PBEsol ΔSCF on r2SCAN+rVV10 geometries run on NH2/NH-terminated β-Si3N4(10-10) with 4.5 NH2 nm⁻² and 4.5 NH nm⁻², surface N atom (bonded to 2 H and Si, and to In of the adsorbate; donating 2 H bonds to N; 0.1 Å above the adsorbate-free surface's top heavy atom) beside intact adsorbed InMe3, 0.76 nm⁻² coverage (remark: its lab check passed, but had no case like this) finished: N 1s binding energy (referenced to the vacuum level of the adsorbate-free surface, calibrated to one measured line) = 402.43 eV, E_B(N 1s) − E_B(substrate N 1s) = 0.96 eV
r2SCAN on HSE06 geometries run on wurtzite gallium mononitride, lithium–manganese defect pair (Li_Ga–Mn_Ga), charge +1, spin 1/2, about Cs symmetry, nucleus: Ga with 4 N at 1.92 to 2.03 Å, 3.2 Å from the atom with the most spin, mean of 2 alike (remark: the ground state is unsure; may not be the lowest state of this charge; may be spin-contaminated; the isotropic part lacks core polarization; in a test radical the isotropic part was over 25% off the all-electron value) finished: A_iso(⁶⁹Ga) = 57.0 MHz, anisotropic part (A∥ − a_iso)/2 of the ⁶⁹Ga hyperfine interaction = 4.50 MHz
DD-PBE0 on HSE06 geometries run on 2H-aluminium nitride, gallium–vacancy defect pair (Ga_Al–V_Al), charge 0, spin 3/2, about Cs symmetry, nucleus: N with 3 Al at 1.86 to 1.88 Å, with the most spin, mean of 2 alike finished: ¹⁴N Fermi contact hyperfine constant = 10.3 MHz, ¹⁴N dipolar HFCC A_dip (A∥ = A_iso + 2A_dip) = 10.8 MHz, e²Qq/h (¹⁴N) = 4.69 MHz, Voronoi spin population of the atom = 0.704 electrons
r2SCAN with semicore states run on glassy In2O3, O atom (bonded to 4 In at 2.16 to 2.60 Å), defect-free quenched configuration #5 (remark: such values missed their lab check; a learned potential made the glass) finished: C_Q(¹⁷O) = -2.55 MHz
rev-vdW-DF2 run on F-precovered Rh(111) (11.9 F per nm²) with adsorbed CH3O, surface cell area 1.01 nm² (remark: this method missed its lab check on clean surfaces) finished: energy of formation from CH4(g), H2O(g) and H2(g) = 0.97 eV, adsorption energy difference from the bare surface (positive if weaker) = 0.13 eV
rev-vdW-DF2 run on Si(100)-(2×1):H with one H bonded to each Si of every dimer, band of the bend of CH bonded to two C and Ru (mixed with the C-C stretch of CH bonded to two C and Ru; the 3rd highest in wavenumber of 6 such; 2 modes per cell) at the reacting site after the step Si-H* + RuCp2 → Si-Ru(C5H5)* + CpH, cell area 1.2 nm² (remark: not checked against measurements; the product may have lower forms) finished: IR intensity per cell with the field normal to the surface = 0.1 km/mol
r2SCAN on r2SCAN+rVV10 geometries run on hydroxyl-terminated wurtzite ZnO(0001) with bridging OH at a surface density of 5.6 nm⁻², S atom (bonded to H and C, and to Zn of the surface; donating an H bond to O) of intact adsorbed EtSH, 0.92 nm⁻² coverage (remark: the slab has an unscreened polarization field; at best metastable, as a reacted form is lower; a bond of the surface opens) finished: ground-state Bader charge of S = -0.10 e, final-state Bader charge of S, including the core-hole charge = -0.11 e, adsorbate Bader electron gain in the core-hole state (overstates charge transfer) = 0.27
LAK on r2SCAN geometries run on a-In-Zn-O (cation ratio In:Zn = 5:1), O atom (bonded to 4 In at 2.17 to 2.43 Å), defect-free quenched configuration #6 (remark: such values missed their lab check; a learned potential made the glass) finished: C_Q(¹⁷O) = 2.61 MHz
r2SCAN+rVV10 with HSE06 band edges run on 2H-MoSe2 [P63/mmc], Pb on Mo's site finished: zero-phonon line (ZPL) for electron capture at q = 0 = 0.84 eV, Franck–Condon relaxation energy on electron trapping by the 0 charge state = 0.03 eV, full width at half maximum of the emission band at 300 K for electron capture at charge 0 = 0.10 eV
r2SCAN+rVV10 run on Al(111) (clean surface), Zr atom (bonded to 3 N and 5 C, and to Al of the surface) of intact adsorbed ZrCp(NMe2)3, 0.91 nm⁻² coverage (remark: partly dissociated, with a bond stretched by over 18%) finished: Zr-N bond length (min) = 2.09 Å, largest bond length d(Zr–N) = 2.54 Å, Zr-C bond length (min) = 2.51 Å, largest bond length d(Zr–C) = 2.62 Å, r(Zr_ads–Al_surf) = 3.13 Å, vertical position with respect to the top non-H surface atom prior to adsorption = 3.1 Å
ωB97M-V/SMD//B3LYP-D4 run on aqueous Si-Si hydrolysis in SiGe modeled as the Si(OH)3-Si(GeH3)3 cluster, 3 additional explicit water molecules, pure water, direct pathway without an adduct (remark: this method missed its lab check) finished: Gibbs free energy of activation ΔG‡ at 25 °C for the greatest climb from the reactants or any previously reached minimum = 83.4 kJ mol⁻¹, log10 of the Eyring rate constant per bond (s⁻¹) in pure water at 25 °C = -1.8
GGA-PBEsol run on Ca+Si co-substituted rocksalt Al0.75Sc0.25N (cation-site fractions: 4.17% Ca, 4.17% Si), zero stress, one Al32Sc12Si2Ca2N48 special quasirandom structure (SQS) (remark: the same calculation in r2SCAN+rVV10 missed its lab check) finished: total energy relative to the wurtzite structure = 115.7 meV per formula unit
PBEsol (partly with r2SCAN force constants) + T-matrix and Boltzmann transport run on rock-salt magnesium monoxide, magnesium-site vanadium, defect charge +1, spin moment 2 μ_B, phonon-electron scattering not included (remark: the same calculation in r2SCAN missed its lab check on dopants that give free carriers; the defect's scattering is probably a little low; leaves out scattering by the defect's spin or reorientation; sensitive to a small gap between the defect's levels) finished: lattice contribution to the thermal conductivity at 300 K with 1 × 10¹⁷ defects per cm³ = 54.2 W/m-K, phononic thermal conductivity at 300 K with 1 × 10¹⁸ defects per cubic centimeter = 54.1 W/m-K, lattice thermal conductivity at 300 K for a defect concentration of 1 × 10¹⁹ cm⁻³ = 53.4 W/m-K, lattice contribution to the thermal conductivity at 300 K with 1 × 10²⁰ defects per cm³ = 47.6 W/m-K, k_L (300 K, defect conc. 1e21 cm⁻³) = 29.2 W/m-K
DD-PBE0 on HSE06 geometries run on InGaZnO4 [P2/m], Li on Zn's site next to W on In's site, Ga and Zn ordered in rows, charge +1, spin 1/2, on the In site with 6 O at a mean 2.19 Å, about C1 symmetry, nucleus: Li with 5 O at 1.93 to 2.23 Å, part of the defect, 3.62 Å from the atom with the most spin (remark: sensitive to the k-mesh) finished: ⁷Li isotropic hyperfine coupling constant = -0.02 MHz, lithium-7 axial hyperfine parameter (A∥ − a_iso)/2 = 0.55 MHz, nuclear quadrupole coupling constant of lithium-7 = -0.13 MHz, Voronoi spin population of the atom = 0.000 electrons
r²SCAN run on N at interstitial positions of the Σ5 (310)[001] symmetric tilt grain boundary in fcc Cu, 0 K tensile test normal to the grain boundary with no lateral cell relaxation, one N atom for every 0.20 nm² of boundary, 40-site bicrystal model measuring 3.6 Å in its narrowest direction with a boundary every 12 Å, original gauge length for strain taken as the clean bicrystal's length finished: distance between the Cu-N neighbours that the load stretches most (at the highest stress) = 3.25 Å, radius of the largest void, to the nearest nucleus, at the highest stress = 2.3 Å, greatest lateral slip between neighboring atoms at the critical strain (peak stress) = 0.5 Å
RPBE//r2SCAN+rVV10 run on (101)-oriented α-cristobalite SiO2 with 4.9 single surface silanol groups per square nanometer, etch step (*O)2(*S)SiF + HF(g) + NH3(g) → (*O)2SiF2 + *SH + NH3(g) (HF breaking the Si-S back bond, with NH3 as the proton's relay; S in place of one of the site's O neighbours), 1.63 nm² surface cell (remark: not checked against measurements) finished: ΣE(isolated products) − ΣE(isolated reactants) = 0.57 eV, ΔE_rxn (separated reactants → separated products, best site found) = 0.56 eV, final-state energy relative to the separated reactants (products still adsorbed) = 0.12 eV, desorption energy of the gas-phase product = 0.45 eV